Computed values

LAK on r2SCAN geometries predicts that an O atom (bonded to 1 Ga and 2 Zn; 2.95 Å from the defect) at an O vacancy holding one H (charge +1; as H on metal; the missing O was bonded to 3 In; nearest metals In at 2.1 Å, In at 2.1 Å, In at 2.2 Å, Zn at 2.9 Å and Ga at 3.4 Å) in amorphous InGaZnO4 generated with a cooling rate of 3 K/ps (remark: such values missed their lab check; a learned potential made the glass) has a quadrupole coupling C_Q of ¹⁷O of 4.43 MHz.